formula & system & functional & remark & 0 K thermochemical threshold energy [eV] \\
\hline
the gas-phase dissociative ionization e⁻ + BCl2(NMe2) → BCl2 + NMe2⁺ + 2 e⁻ & - & ωB97M-V//ωB97X-D3(BJ) & not checked against measurements; a ground state's spin is unsure; the ion is taken intact, though it has a lower isomer & 14.24 \\
the gas-phase dissociative electron attachment e⁻ + AsFBr2 → AsBr2 + F⁻ & - & PBE0-D3(BJ)//ωB97X-D3(BJ) & not checked against measurements & 1.07 \\
gas-phase reaction e + (LiI)2 → e + LiI⁺ + LiI⁻ & - & r2SCAN-D4//ωB97X-D3(BJ) & not checked against measurements & 9.31 \\
the gas-phase dissociative ionization e⁻ + SbH(NHMe)2 → Sb(NHMe)2 + H⁺ + 2 e⁻ & - & ωB97M-V//ωB97X-D3(BJ) & not checked against measurements & 16.19 \\
gas-phase ion-pair formation e⁻ + GaH(OtBu) → Ga(OtBu)⁺ + H⁻ + e⁻ & - & PBE0-D3(BJ)//ωB97X-D3(BJ) & not checked against measurements & 9.03 \\
gas-phase electron-impact dissociative ionization e + WHF₅ → WHF₄⁺ + F + 2e & - & B2GP-PLYP-D3(BJ)//ωB97X-D3(BJ) & not checked against measurements & 13.22 \\
gas-phase dissociative electron attachment e⁻ + SnF(dmamp) → SnF⁻ + dmamp & dmamp: 1-dimethylamino-2-methyl-2-propoxo & ωB97M-V//ωB97X-D3(BJ) & not checked against measurements & 3.28 \\
gas-phase electron-impact dissociative ionization SnF(OH)₂ + e⁻ → OH⁺ + SnF(OH) + 2e⁻ & - & ωB97M-V//ωB97X-D3(BJ) & not checked against measurements & 14.62 \\
gas-phase dissociative electron attachment e⁻ + isoprene → CH3C(CH2)CHCH + H⁻ & parent molecule: 2-methyl-1,3-butadiene & ωB97M-V//ωB97X-D3(BJ) & not checked against measurements & 3.95 \\
dissociative electron attachment to gas-phase SnCl(OH) forming OH⁻ and SnCl & - & B2GP-PLYP-D3(BJ)//ωB97X-D3(BJ) & not checked against measurements & 2.26 \\
gas-phase dissociative ionization e⁻ + MoCp2(OH) → MoCp2 + OH⁺ + 2 e⁻ & - & B2GP-PLYP-D3(BJ)//ωB97X-D3(BJ) & not checked against measurements & 16.16 \\
the gas-phase ion-pair formation e⁻ + WF5 → WF4⁺ + F⁻ + e⁻ & - & PBE0-D3(BJ)//ωB97X-D3(BJ) & not checked against measurements & 10.28 \\
gas-phase electron-impact ion-pair formation C₂Cl₄ + e⁻ → CCl₂⁺ + CCl₂⁻ + e⁻ & parent molecule: tetrachloroethylene & CCSD(T)//ωB97X-D3(BJ) & not checked against measurements & 12.52 \\
the gas-phase ion-pair formation e⁻ + AuMe2(PMe3) → AuMe2⁻ + PMe3⁺ + e⁻ & - & B2GP-PLYP-D3(BJ)//ωB97X-D3(BJ) & not checked against measurements & 6.25 \\
gas-phase dissociative electron attachment e⁻ + HfCl3(StBu) → HfCl2(StBu)⁻ + Cl & - & r2SCAN-D4//ωB97X-D3(BJ) & not checked against measurements; a ground state's spin is unsure & 4.23 \\
gas-phase dissociative ionization e⁻ + C3F8 → i-C3F7 + F⁺ + 2 e⁻ & parent molecule: octafluoropropane & B2GP-PLYP-D3(BJ)//ωB97X-D3(BJ) & this method's mean absolute error is over its lab check's limit & 22.25 \\
gas-phase electron-impact dissociative ionization IrO₂I₂ + e⁻ → O⁺ + IrOI₂ + 2e⁻ & - & r2SCAN-D4//ωB97X-D3(BJ) & not checked against measurements & 17.56 \\
polar dissociation of an isolated HfCl₃(OCH₂CF₃) molecule by electron impact to isomerized HfCl₂(OCH₂CF₃)⁺ and Cl⁻ & - & PBE0-D3(BJ)//ωB97X-D3(BJ) & not checked against measurements & 8.42 \\
gas-phase DEA reaction LaCl₃(PH₃) + e⁻ → LaCl₂(PH₃)⁻ + Cl & - & ωB97M-V//ωB97X-D3(BJ) & not checked against measurements; a ground state's spin is unsure & 4.63 \\
gas-phase dissociative electron attachment e⁻ + WF5(OiPr) → WF4(OiPr)⁻ + F & - & r2SCAN-D4//ωB97X-D3(BJ) & not checked against measurements & 3.97 \\
gas-phase ion-pair formation e⁻ + NMe → N⁺ + CH3⁻ + e⁻ & - & B2GP-PLYP-D3(BJ)//ωB97X-D3(BJ) & not checked against measurements & 17.62 \\
electron-attachment-induced C₂H₄ loss from gas-phase Mo(C₂H₄)(CO)₂ giving Mo(CO)₂⁻ & - & PBE0-D3(BJ)//ωB97X-D3(BJ) & not checked against measurements & 0.72 \\
gas-phase ion-pair formation e⁻ + Ta(allyl)Cl4 → TaCl4⁻ + allyl⁺ + e⁻ & - & ωB97M-V//ωB97X-D3(BJ) & not checked against measurements; far from the other functionals; a ground state's spin is unsure & 7.93 \\
gas-phase dissociative electron attachment e⁻ + SiMe2Br2 → SiMe2Br + Br⁻ & - & r2SCAN-D4//ωB97X-D3(BJ) & not checked against measurements & 0.74 \\
electron-attachment-induced OH loss from gas-phase HfF₂(OH) giving HfF₂⁻ & - & CCSD(T)//ωB97X-D3(BJ) & not checked against measurements & 4.64 \\
gas-phase ion-pair formation e⁻ + InH(NEt2) → In(NEt2)⁺ + H⁻ + e⁻ & - & CCSD(T)//ωB97X-D3(BJ) & not checked against measurements & 7.13 \\
dissociative electron ionisation of an isolated IrCl(OH) molecule into IrCl⁺, neutral OH and 2 outgoing electrons & - & ωB97M-V//ωB97X-D3(BJ) & not checked against measurements & 12.80 \\
the gas-phase dissociative electron attachment e⁻ + SiI4 → SiI3⁻ + I & - & CCSD(T)//ωB97X-D3(BJ) & not checked against measurements & -0.52 \\
gas-phase electron-impact dissociative ionization CHBrI₂ + e⁻ → Br⁺ + CHI₂ + 2e⁻ & - & PBE0-D3(BJ)//ωB97X-D3(BJ) & - & 14.19 \\
gas-phase DEA reaction IrO₂I + e⁻ → IrOI + O⁻ & - & r2SCAN-D4//ωB97X-D3(BJ) & not checked against measurements; includes a large, rough spin-orbit shift; a ground state's spin is unsure & 4.05 \\
gas-phase dissociative electron attachment e⁻ + hfac → CF3C(O)CHCO + CF3⁻ & parent molecule: the neutral radical of the hexafluoroacetylacetonato ligand & ωB97M-V//ωB97X-D3(BJ) & not checked against measurements & -0.84 \\
the gas-phase dissociative electron attachment e⁻ + MeCH=NH → CH3CNH⁻ + H & parent molecule: ethanimine & ωB97M-V//ωB97X-D3(BJ) & not checked against measurements & 3.56 \\